Relaxed structures from a DFT study of these cases:
- a Si vacancy with N in place of C beside it near the interface of SiO2 on the polar faces of 4H-SiC
- a Si vacancy near the interface of SiO2 on the polar faces of 4H-SiC

They can include metastable forms and reference structures, such as a clean host or a free molecule. Learned potentials proposed many of the starting structures, and made any amorphous part.

A periodic cell (C90H8NO63Si119, charge +3), relaxed in r2SCAN:
281
Lattice="11.0972 0 0 -0.4268 11.089 0 -0.8096 0.6209 25.9901" pbc="T T T"
C 4.061 4.634 0.497
C 4.929 1.635 0.64
C 3.171 7.624 0.618
C 7.959 1.039 0.725
C 0.97 5.3 0.717
C 6.159 6.862 0.691
C 8.277 9.024 0.696
C 2.316 10.558 0.747
C 10.849 0.11 0.755
C 1.884 2.381 0.751
C 10.011 3.049 0.777
C 7.032 3.888 0.77
C 9.183 6.064 0.806
C 0.182 8.287 0.795
C 5.302 9.816 0.774
Si 2.753 5.852 1.146
Si 3.625 2.898 1.213
Si 7.034 10.321 1.246
Si 6.593 2.173 1.328
Si 5.737 5.13 1.273
Si 7.854 7.319 1.333
Si 4.877 8.084 1.31
Si 1.895 8.817 1.32
Si 4.031 11.043 1.341
Si 1.457 0.659 1.359
Si 0.603 3.577 1.364
Si 8.737 4.314 1.373
Si -0.226 6.583 1.418
Si 9.982 9.498 1.359
Si 9.633 1.363 1.478
C 2.749 5.842 3.12
C 6.594 2.151 3.229
C 3.618 2.898 3.157
C 5.727 5.11 3.189
C 7.875 7.317 3.229
C 4.878 8.072 3.209
C 1.903 8.803 3.224
C 7.034 10.312 3.182
C 4.034 11.037 3.232
C 1.467 0.666 3.254
C 9.601 1.387 3.325
C 0.617 3.608 3.257
C 8.734 4.355 3.258
C -0.223 6.569 3.284
C 9.999 9.519 3.255
Si 6.171 0.429 3.837
Si 3.183 1.178 3.834
Si 5.308 3.385 3.819
Si 2.338 4.124 3.798
Si 7.437 5.592 3.832
Si 4.447 6.341 3.795
Si 1.494 7.07 3.827
Si 6.594 8.574 3.806
Si 3.604 9.31 3.833
Si 0.209 1.894 3.902
Si 8.298 2.631 3.872
Si 10.443 4.841 3.874
Si 9.581 7.802 3.868
Si 0.617 10.025 3.858
Si 8.726 10.75 3.879
C 6.17 0.419 5.748
C 5.31 3.379 5.741
C 2.341 4.122 5.731
C 7.439 5.594 5.744
C 4.453 6.348 5.725
C 1.489 7.071 5.745
C 6.595 8.571 5.724
C 3.603 9.31 5.745
C 3.182 1.172 5.754
C 0.201 1.896 5.793
C 8.296 2.631 5.77
C 10.441 4.847 5.771
C 9.583 7.805 5.773
C 0.619 10.027 5.774
C 8.726 10.755 5.777
Si 5.726 5.107 6.325
Si 2.758 5.839 6.344
Si 7.861 7.326 6.328
Si 4.888 8.086 6.312
Si 1.905 8.797 6.35
Si 1.481 0.668 6.385
Si 9.58 1.396 6.372
Si 6.587 2.138 6.361
Si 3.61 2.889 6.365
Si 0.637 3.626 6.367
Si 8.727 4.358 6.358
Si -0.222 6.573 6.358
Si 10.008 9.53 6.384
Si 7.018 10.285 6.372
Si 4.037 11.032 6.363
C 5.716 5.111 8.25
C 7.853 7.336 8.245
C 4.893 8.104 8.245
C 1.48 0.663 8.296
C 9.581 1.394 8.263
C 6.58 2.133 8.267
C 3.609 2.882 8.286
C 0.645 3.628 8.266
C 8.727 4.36 8.259
C 2.757 5.839 8.286
C -0.222 6.579 8.26
C 1.908 8.795 8.284
C 10.012 9.528 8.291
C 7.02 10.29 8.287
C 4.035 11.027 8.283
Si 10.039 3.108 8.85
Si 6.994 3.859 8.831
Si 9.15 6.111 8.827
Si 6.142 6.841 8.755
Si 3.203 7.567 8.775
Si 7.881 0.93 8.912
Si 4.883 1.657 8.932
Si 1.906 2.395 8.918
Si 4.022 4.591 8.904
Si 1.042 5.344 8.903
Si 0.196 8.293 8.895
Si 8.292 9.055 8.886
Si 5.324 9.836 8.916
Si 2.34 10.526 8.893
Si -0.665 11.264 8.901
C 10.046 3.103 10.723
C 6.97 3.868 10.698
C 9.1 6.141 10.695
N 5.365 9.984 10.718
C 7.885 0.934 10.844
C 1.9 2.387 10.839
C 4.013 4.564 10.838
C 1.044 5.351 10.836
C 5.954 6.89 10.808
C 3.392 7.523 10.841
C 0.237 8.279 10.805
C 8.253 9.046 10.796
C 2.377 10.494 10.796
C -0.666 11.259 10.805
C 4.879 1.646 10.884
C 4.728 7.421 10.981
Si 8.723 4.355 11.124
Si 1.477 0.653 11.411
Si 5.713 5.005 11.434
Si -0.281 6.563 11.42
Si 7.84 7.34 11.419
Si 1.934 8.817 11.44
Si 10.014 9.536 11.401
Si 6.976 10.294 11.415
Si 4.073 10.976 11.441
Si 9.592 1.424 11.468
Si 6.6 2.162 11.471
Si 3.585 2.855 11.52
Si 0.599 3.602 11.476
Si 2.752 5.742 11.508
C 8.731 4.322 12.849
C 1.477 0.652 13.265
C 5.805 5.101 13.292
C -0.311 6.524 13.321
C 7.834 7.25 13.301
C 1.904 8.761 13.304
C 10.003 9.534 13.271
C 6.953 10.233 13.317
C 6.61 2.177 13.408
C 0.566 3.616 13.429
C 2.798 5.878 13.39
C 4.048 10.926 13.382
C 9.575 1.428 13.451
C 3.58 2.898 13.49
Si 7.637 5.405 13.839
Si 8.353 2.861 13.917
Si 10.187 4.772 13.886
Si 1.394 7.053 13.937
Si 9.571 7.809 13.879
Si 0.597 10.042 13.904
Si 8.708 10.75 13.945
Si 6.164 0.426 14.005
Si 3.154 1.116 13.976
Si 0.226 1.853 14.018
Si 5.333 3.403 14.015
Si 4.577 6.322 14.008
Si 2.244 4.171 14.096
Si 6.643 8.499 14.055
Si 3.477 9.278 14.146
C 8.711 4.393 15.183
H 1.252 7.153 15.381
O 9.496 7.928 15.498
O 0.662 10.183 15.54
O 6.036 0.415 15.604
O 2.978 0.938 15.595
O 5.513 3.65 15.624
O 4.813 6.181 15.61
O 8.701 10.494 15.566
O 0.47 1.645 15.661
O 1.981 4.484 15.686
O 6.97 8.548 15.658
O 3.32 8.928 15.71
Si 8.48 9.002 16.197
Si 1.538 0.513 16.259
H 8.688 4.434 16.269
Si 5.192 4.915 16.597
O 2.424 6.732 17.108
Si 6.222 0.731 17.185
H 10.462 1.87 17.199
Si 2.377 5.112 17.153
Si 3.068 8.215 17.21
O 7.462 1.755 17.307
O 3.865 4.561 17.429
O 6.278 5.288 17.707
O 8.77 8.955 17.746
O 4.886 1.449 17.759
O 4.546 8.147 17.817
O 1.232 11.482 17.845
O 6.073 10.373 17.868
O 10.015 1.513 17.973
O 2.073 9.094 18.107
Si 8.601 2.142 18.404
O 1.477 4.545 18.353
O 8.717 3.767 18.501
O 8.951 6.47 18.703
Si 5.58 9.048 18.678
Si 8.399 7.969 18.988
Si 1.463 10.32 18.996
O 6.785 8.05 19.064
Si 4.559 2.199 19.174
O 2.998 2.589 19.282
Si 5.904 5.023 19.321
O 5.5 3.467 19.42
Si 8.726 5.06 19.493
Si 1.879 3.671 19.692
O 0.037 10.02 19.66
O 8.136 1.438 19.78
H 4.849 5.916 19.789
O 4.831 9.537 19.998
O 0.537 2.947 20.228
O 7.261 5.207 20.172
O 2.495 10.661 20.206
O 4.972 1.139 20.306
O 9.049 8.571 20.315
O 9.846 4.851 20.621
Si 4.051 10.75 20.709
O 2.431 4.644 20.887
Si 10.082 9.694 20.851
Si 8.65 1.164 21.29
Si -0.509 3.582 21.313
O 9.236 10.987 21.321
O 9.498 2.48 21.728
O 1.049 6.699 21.75
O -0.216 9.039 22.092
O 7.336 0.926 22.218
Si 1.646 5.251 22.183
O 4.517 10.648 22.25
O 0.411 4.213 22.509
Si 0.197 7.638 22.76
Si 5.619 11.516 23.085
O 9.964 6.799 23.196
O 2.531 5.522 23.509
O 5.215 1.567 23.837
O 8.825 4.465 24.095
O 1.143 7.909 24.054
O 4.109 3.702 24.217
O 9.765 2.034 24.31
O 5.088 5.987 24.31
O 3.941 8.182 24.263
O 6.685 8.243 24.271
O 2.391 10.117 24.326
O 8.711 10.372 24.326
O 6.161 10.654 24.327
O -0.002 11.234 24.324
O 2.612 1.59 24.362
Si 9.588 5.879 24.461
Si 3.683 5.179 24.594
Si 4.067 2.207 24.74
Si 5.327 7.513 24.805
Si 2.445 8.56 24.752
Si 7.322 9.665 24.827
Si 1.498 11.319 24.887
Si 9.632 11.626 24.872
Si 8.795 3.123 25.032
O 7.444 2.141 25.322
O -0.097 5.656 25.282
O 8.554 6.771 25.352
H 0.993 3.013 25.645
H 6.254 4.498 25.664
H -0.649 8.859 25.689
H 4.458 10.446 25.671

A periodic cell (C90H8NO63Si119, charge +1), relaxed in r2SCAN:
281
Lattice="11.0972 0 0 -0.4268 11.089 0 -0.8096 0.6209 25.9901" pbc="T T T"
C 4.056 4.623 0.508
C 3.17 7.611 0.631
C 7.959 1.026 0.736
C 4.926 1.624 0.651
C 0.969 5.287 0.73
C 6.156 6.848 0.702
C 8.273 9.013 0.7
C 10.848 0.096 0.763
C 1.883 2.366 0.761
C 10.012 3.036 0.786
C 7.029 3.875 0.779
C 9.181 6.051 0.815
C 0.18 8.273 0.805
C 5.302 9.802 0.782
C 2.316 10.544 0.758
Si 3.621 2.885 1.233
Si 2.751 5.84 1.17
Si 6.593 2.16 1.345
Si 5.734 5.116 1.292
Si 7.851 7.306 1.348
Si 4.876 8.071 1.33
Si 1.893 8.802 1.341
Si 7.032 10.307 1.266
Si 1.456 0.644 1.376
Si 0.603 3.563 1.381
Si 8.735 4.301 1.387
Si -0.228 6.57 1.435
Si 9.98 9.484 1.375
Si 4.031 11.028 1.357
Si 9.631 1.349 1.493
C 2.747 5.827 3.131
C 6.591 2.134 3.237
C 3.615 2.881 3.166
C 5.723 5.095 3.198
C 7.872 7.302 3.236
C 4.875 8.057 3.219
C 1.901 8.787 3.235
C 7.032 10.295 3.192
C 4.032 11.019 3.241
C 1.465 0.648 3.262
C 9.599 1.37 3.333
C 0.616 3.591 3.265
C 8.732 4.339 3.265
C -0.226 6.554 3.293
C 9.996 9.502 3.263
Si 5.306 3.369 3.839
Si 2.337 4.109 3.819
Si 4.445 6.327 3.822
Si 6.589 8.555 3.832
Si 6.168 0.411 3.856
Si 3.181 1.16 3.852
Si 0.208 1.876 3.918
Si 8.296 2.614 3.888
Si 10.441 4.826 3.89
Si 7.434 5.577 3.852
Si 1.491 7.054 3.851
Si 9.576 7.785 3.889
Si 3.602 9.291 3.86
Si 0.615 10.006 3.88
Si 8.724 10.732 3.898
C 5.308 3.362 5.747
C 2.34 4.106 5.737
C 4.449 6.333 5.738
C 6.588 8.551 5.737
C 6.167 0.398 5.756
C 3.18 1.15 5.762
C 0.2 1.874 5.799
C 8.295 2.612 5.775
C 10.439 4.829 5.775
C 7.435 5.576 5.751
C 1.485 7.052 5.756
C 9.574 7.785 5.781
C 3.6 9.288 5.76
C 0.617 10.004 5.785
C 8.723 10.734 5.787
Si 1.479 0.644 6.404
Si 9.577 1.375 6.387
Si 6.582 2.118 6.374
Si 3.607 2.87 6.38
Si 0.637 3.606 6.379
Si 8.724 4.342 6.372
Si 5.721 5.093 6.357
Si 2.757 5.825 6.38
Si -0.227 6.557 6.377
Si 7.851 7.307 6.365
Si 4.883 8.065 6.364
Si 1.906 8.773 6.391
Si 10.005 9.507 6.406
Si 7.013 10.261 6.396
Si 4.034 11.007 6.387
C 1.478 0.637 8.303
C 9.578 1.372 8.267
C 6.577 2.108 8.263
C 3.604 2.857 8.284
C 0.642 3.605 8.263
C 8.726 4.342 8.257
C 5.711 5.095 8.252
C 2.754 5.822 8.29
C -0.23 6.56 8.265
C 7.835 7.312 8.257
C 4.889 8.088 8.271
C 1.914 8.764 8.298
C 10.007 9.503 8.303
C 7.016 10.266 8.298
C 4.034 11.003 8.294
Si 6.988 3.841 8.826
Si 9.135 6.1 8.842
Si 7.876 0.905 8.922
Si 4.878 1.635 8.94
Si 1.903 2.37 8.925
Si 10.036 3.088 8.854
Si 4.017 4.571 8.912
Si 1.039 5.325 8.907
Si 6.117 6.831 8.876
Si 3.223 7.544 8.903
Si 0.205 8.272 8.916
Si 8.284 9.021 8.911
Si 5.319 9.804 8.95
Si 2.338 10.49 8.915
Si -0.667 11.238 8.914
C 10.044 3.079 10.719
C 6.982 3.827 10.676
C 9.085 6.125 10.703
N 5.37 9.986 10.733
C 7.888 0.912 10.843
C 1.895 2.36 10.837
C 4.005 4.537 10.825
C 1.017 5.319 10.819
C 5.949 6.844 10.805
C 3.384 7.479 10.84
C 0.24 8.256 10.82
C 8.245 9.011 10.815
C 2.378 10.458 10.81
C -0.668 11.233 10.81
C 4.875 1.631 10.879
Si 8.72 4.337 11.115
Si 1.482 0.619 11.415
Si 5.737 4.999 11.388
Si -0.297 6.543 11.418
Si 7.766 7.291 11.444
Si 10.012 9.503 11.412
Si 6.978 10.273 11.423
Si 4.074 10.963 11.446
Si 9.592 1.405 11.463
Si 6.602 2.146 11.46
Si 3.583 2.848 11.508
Si 0.595 3.585 11.468
Si 2.728 5.752 11.469
C 4.692 7.224 11.48
Si 1.981 8.74 11.464
C 8.733 4.32 12.839
C 5.822 5.061 13.23
C 1.481 0.64 13.271
C 2.76 5.852 13.342
C -0.324 6.522 13.321
C 7.805 7.259 13.342
C 1.94 8.757 13.335
C 10.016 9.524 13.282
C 6.972 10.246 13.325
C 9.579 1.427 13.439
C 6.611 2.178 13.395
C 0.563 3.607 13.422
C 4.055 10.941 13.378
C 3.576 2.897 13.476
Si 4.58 6.398 13.666
Si 7.618 5.401 13.817
Si 8.35 2.859 13.9
Si 10.184 4.769 13.875
Si 1.403 7.043 13.915
Si 9.552 7.803 13.886
Si 0.627 10.02 13.912
Si 8.72 10.752 13.933
Si 6.172 0.438 13.976
Si 3.164 1.117 13.964
Si 0.228 1.849 14.004
Si 5.331 3.423 13.973
Si 2.245 4.186 14.068
Si 6.586 8.54 14.097
Si 3.588 9.246 14.146
C 8.702 4.381 15.167
O 4.817 6.292 15.361
H 1.247 7.12 15.358
O 9.51 7.943 15.513
O 6.055 0.433 15.584
O 2.973 0.97 15.59
O 5.497 3.718 15.582
O 0.664 10.19 15.555
O 8.729 10.524 15.564
O 0.451 1.646 15.658
O 1.964 4.509 15.668
O 6.986 8.597 15.696
O 3.321 9.038 15.74
Si 1.539 0.528 16.241
Si 8.502 9.033 16.19
H 8.674 4.42 16.252
Si 5.187 5.084 16.416
H 10.409 1.786 17.124
Si 2.388 5.199 17.089
O 2.402 6.818 17.079
Si 6.222 0.752 17.151
Si 3.077 8.285 17.188
O 7.441 1.796 17.314
O 3.902 4.726 17.331
O 6.279 5.434 17.556
O 4.866 1.432 17.729
O 8.798 9.006 17.747
O 1.651 0.43 17.839
O 4.551 8.18 17.823
O 6.1 10.409 17.854
O 10.001 1.531 17.961
O 2.102 9.139 18.146
O 1.522 4.639 18.328
Si 8.595 2.174 18.388
O 8.725 3.799 18.486
O 8.976 6.515 18.688
Si 5.592 9.091 18.658
Si 8.415 8.013 18.97
Si 1.481 10.376 18.992
Si 4.574 2.259 19.101
Si 5.887 5.103 19.145
O 6.801 8.104 19.067
O 3.018 2.668 19.237
O 5.527 3.531 19.244
Si 8.705 5.102 19.458
Si 1.901 3.751 19.649
H 4.82 5.958 19.652
O 0.07 10.064 19.695
O 8.15 1.487 19.785
O 4.849 9.623 19.973
O 7.214 5.274 20.061
O 0.543 3.04 20.174
O 2.514 10.761 20.194
O 4.992 1.244 20.282
O 9.071 8.595 20.309
O 9.786 4.883 20.63
Si 4.076 10.845 20.673
O 2.451 4.69 20.877
Si -1.004 9.718 20.856
Si 8.67 1.199 21.287
Si -0.507 3.631 21.279
O 9.236 11.005 21.325
O 9.546 2.495 21.721
O 1.053 6.731 21.753
O -0.232 9.053 22.114
O 7.36 0.98 22.231
Si 1.658 5.281 22.173
O 4.532 10.73 22.22
O 0.416 4.249 22.48
Si 0.19 7.65 22.772
Si 5.639 11.554 23.085
O 9.965 6.795 23.207
O 2.533 5.539 23.51
O 5.239 1.587 23.869
O 8.837 4.451 24.102
O 1.133 7.91 24.068
O 4.069 3.694 24.22
O 9.77 2.021 24.316
O 5.084 5.973 24.32
O 3.935 8.165 24.273
O 6.676 8.235 24.282
O 2.394 10.102 24.337
O 8.711 10.361 24.334
O 6.166 10.645 24.3
O 0 11.222 24.335
O 2.623 1.565 24.367
Si 9.592 5.87 24.472
Si 3.671 5.176 24.608
Si 4.066 2.202 24.759
Si 5.322 7.498 24.822
Si 2.442 8.547 24.771
Si 7.316 9.659 24.834
Si 1.5 11.302 24.903
Si 9.633 11.613 24.885
Si 8.803 3.111 25.045
O 7.455 2.123 25.33
O -0.093 5.651 25.29
O 8.55 6.755 25.357
H 0.992 2.997 25.655
H 6.251 4.484 25.674
H -0.649 8.846 25.7
H 4.461 10.433 25.679

A periodic cell (C90H8NO63Si119, net moment 1 μB), relaxed in r2SCAN:
281
Lattice="11.0972 0 0 -0.4268 11.089 0 -0.8096 0.6209 25.9901" pbc="T T T"
C 4.054 4.618 0.513
C 3.168 7.605 0.637
C 7.958 1.021 0.741
C 4.926 1.618 0.657
C 0.969 5.281 0.736
C 6.154 6.843 0.708
C 8.271 9.008 0.703
C 10.847 0.09 0.767
C 1.882 2.36 0.765
C 10.011 3.031 0.79
C 7.028 3.869 0.782
C 9.18 6.046 0.819
C 0.179 8.268 0.81
C 5.302 9.796 0.786
C 2.315 10.538 0.763
Si 3.62 2.879 1.242
Si 2.75 5.834 1.181
Si 5.733 5.11 1.301
Si 4.875 8.065 1.34
Si 7.031 10.3 1.277
Si 1.455 0.638 1.385
Si 6.592 2.154 1.352
Si 0.602 3.558 1.389
Si 8.734 4.296 1.394
Si -0.23 6.564 1.443
Si 7.85 7.301 1.356
Si 1.892 8.797 1.351
Si 9.979 9.478 1.382
Si 4.03 11.022 1.366
Si 9.63 1.343 1.5
C 2.745 5.821 3.137
C 6.59 2.127 3.24
C 3.614 2.875 3.169
C 5.722 5.09 3.203
C 7.87 7.296 3.24
C 4.874 8.05 3.225
C 1.9 8.78 3.241
C 7.031 10.287 3.198
C 4.031 11.011 3.245
C 1.464 0.641 3.266
C 9.598 1.363 3.336
C 0.614 3.585 3.268
C 8.73 4.333 3.268
C -0.228 6.549 3.297
C 9.995 9.495 3.267
Si 5.305 3.363 3.848
Si 2.336 4.102 3.828
Si 4.443 6.321 3.836
Si 6.587 8.547 3.846
Si 6.167 0.404 3.865
Si 3.18 1.152 3.861
Si 0.207 1.869 3.926
Si 8.295 2.608 3.895
Si 10.44 4.82 3.898
Si 7.432 5.571 3.862
Si 1.49 7.048 3.863
Si 9.573 7.779 3.9
Si 3.601 9.282 3.874
Si 0.615 9.998 3.892
Si 8.723 10.726 3.907
C 5.307 3.355 5.748
C 2.338 4.1 5.739
C 4.447 6.325 5.745
C 6.583 8.542 5.747
C 6.166 0.389 5.758
C 3.179 1.142 5.762
C 0.198 1.867 5.801
C 8.294 2.606 5.776
C 10.438 4.823 5.777
C 7.433 5.57 5.755
C 1.483 7.045 5.761
C 9.57 7.778 5.787
C 3.601 9.278 5.77
C 0.618 9.995 5.792
C 8.721 10.727 5.79
Si 1.478 0.636 6.413
Si 9.576 1.368 6.395
Si 6.581 2.11 6.38
Si 3.606 2.862 6.386
Si 0.635 3.6 6.386
Si 8.723 4.337 6.38
Si 5.72 5.087 6.372
Si 2.755 5.819 6.395
Si -0.229 6.551 6.388
Si 7.847 7.299 6.384
Si 4.88 8.053 6.392
Si 1.907 8.763 6.412
Si 10.004 9.499 6.418
Si 7.011 10.252 6.407
Si 4.033 10.999 6.398
C 1.477 0.631 8.304
C 9.577 1.365 8.268
C 6.577 2.099 8.26
C 3.602 2.848 8.279
C 0.639 3.597 8.262
C 8.726 4.336 8.256
C 5.71 5.088 8.254
C 2.751 5.816 8.293
C -0.232 6.555 8.267
C 7.828 7.304 8.269
C 4.886 8.074 8.296
C 1.916 8.754 8.312
C 10.006 9.497 8.307
C 7.015 10.257 8.3
C 4.033 10.996 8.296
Si 6.988 3.831 8.83
Si 7.875 0.896 8.928
Si 4.878 1.63 8.944
Si 1.902 2.365 8.93
Si 10.034 3.082 8.858
Si 4.015 4.565 8.914
Si 1.035 5.317 8.916
Si 9.133 6.097 8.852
Si 6.111 6.818 8.93
Si 0.206 8.267 8.93
Si 8.283 9.014 8.924
Si 2.337 10.484 8.927
Si -0.667 11.232 8.921
Si 3.223 7.53 8.959
Si 5.317 9.795 8.963
C 10.041 3.072 10.719
C 6.99 3.805 10.67
C 9.086 6.125 10.706
N 5.375 10.005 10.727
C 7.891 0.904 10.841
C 1.893 2.362 10.837
C 4.005 4.538 10.808
C 1.002 5.305 10.818
C 5.984 6.809 10.844
C 0.239 8.258 10.826
C 8.253 9.018 10.821
C 2.376 10.472 10.815
C -0.664 11.233 10.813
C 4.875 1.635 10.874
C 3.336 7.465 10.883
Si 8.717 4.334 11.111
Si 1.486 0.622 11.418
Si 5.75 5.008 11.353
Si 2.724 5.768 11.436
Si -0.298 6.539 11.417
Si 7.749 7.296 11.44
Si 10.015 9.502 11.416
Si 6.982 10.27 11.425
Si 4.074 10.969 11.447
Si 9.591 1.402 11.461
Si 6.607 2.142 11.453
Si 3.585 2.858 11.501
Si 0.588 3.585 11.465
Si 2.002 8.738 11.462
C 4.699 7.235 11.623
C 8.734 4.323 12.834
C 5.826 5.026 13.201
C 1.482 0.639 13.274
C 2.74 5.829 13.319
C -0.33 6.526 13.32
C 7.783 7.271 13.35
C 1.966 8.76 13.34
C 10.022 9.524 13.286
C 6.98 10.255 13.324
C 9.58 1.428 13.435
C 6.616 2.176 13.388
C 0.556 3.602 13.421
C 4.059 10.957 13.372
C 3.573 2.896 13.467
Si 4.564 6.357 13.548
Si 7.604 5.405 13.8
Si 8.349 2.862 13.891
Si 10.181 4.773 13.87
Si 1.412 7.043 13.898
Si 9.537 7.803 13.882
Si 0.646 10.009 13.912
Si 8.724 10.753 13.926
Si 6.178 0.444 13.961
Si 3.168 1.118 13.955
Si 0.225 1.847 13.998
Si 5.331 3.418 13.953
Si 2.239 4.185 14.052
Si 6.538 8.568 14.108
Si 3.657 9.239 14.143
C 8.695 4.381 15.159
O 4.824 6.32 15.277
H 1.252 7.11 15.341
O 9.507 7.947 15.513
O 6.061 0.441 15.574
O 2.973 0.985 15.586
O 5.486 3.73 15.564
O 0.67 10.19 15.559
O 8.735 10.535 15.562
O 0.443 1.644 15.659
O 1.962 4.512 15.661
O 6.982 8.617 15.707
O 3.326 9.075 15.746
Si 1.541 0.532 16.23
H 8.663 4.42 16.243
Si 8.5 9.042 16.18
Si 5.189 5.127 16.349
Si 6.222 0.757 17.135
H 10.398 1.757 17.103
Si 2.394 5.228 17.061
O 2.397 6.846 17.067
Si 3.08 8.311 17.173
O 7.431 1.81 17.316
O 3.917 4.781 17.296
O 6.284 5.471 17.5
O 4.859 1.423 17.72
O 8.804 9.021 17.741
O 1.65 0.442 17.834
O 4.551 8.192 17.825
O 6.111 10.421 17.849
O 9.997 1.533 17.955
O 2.112 9.151 18.156
O 1.541 4.673 18.317
Si 8.595 2.182 18.378
O 8.734 3.806 18.479
Si 5.597 9.105 18.647
O 8.983 6.526 18.68
Si 8.42 8.026 18.956
Si 1.489 10.394 18.985
Si 4.579 2.276 19.075
Si 5.881 5.125 19.08
O 6.806 8.119 19.067
O 3.024 2.692 19.222
O 5.532 3.549 19.185
Si 8.698 5.113 19.442
Si 1.909 3.779 19.63
H 4.814 5.973 19.6
O 0.084 10.079 19.706
O 8.154 1.503 19.784
O 7.198 5.29 20.018
O 4.862 9.651 19.965
O 0.545 3.073 20.152
O 2.523 10.79 20.186
O 4.998 1.278 20.274
O 9.082 8.599 20.299
O 9.763 4.891 20.632
Si 4.086 10.875 20.658
O 2.457 4.704 20.873
Si -0.999 9.724 20.852
Si 8.676 1.208 21.282
Si -0.507 3.645 21.264
O 9.232 11.006 21.322
O 9.566 2.496 21.716
O 1.054 6.74 21.755
O -0.239 9.055 22.118
O 7.368 0.998 22.235
Si 1.662 5.289 22.168
O 4.536 10.757 22.208
O 0.417 4.259 22.468
Si 0.186 7.653 22.776
Si 5.646 11.565 23.084
O 9.965 6.793 23.212
O 2.533 5.54 23.51
O 5.246 1.591 23.879
O 8.84 4.445 24.106
O 1.13 7.91 24.072
O 4.059 3.689 24.223
O 9.771 2.016 24.319
O 5.081 5.967 24.325
O 3.932 8.158 24.278
O 6.672 8.231 24.287
O 2.394 10.096 24.342
O 8.711 10.357 24.339
O 6.168 10.641 24.288
O 0.001 11.218 24.34
O 2.626 1.556 24.371
Si 9.593 5.866 24.478
Si 3.666 5.172 24.614
Si 4.066 2.199 24.767
Si 5.319 7.493 24.83
Si 2.44 8.542 24.78
Si 7.313 9.657 24.837
Si 1.5 11.296 24.911
Si 9.633 11.608 24.892
Si 8.805 3.105 25.051
O 7.458 2.116 25.333
O -0.093 5.649 25.294
O 8.547 6.748 25.36
H 0.99 2.99 25.66
H 6.25 4.479 25.678
H -0.649 8.841 25.705
H 4.462 10.427 25.683
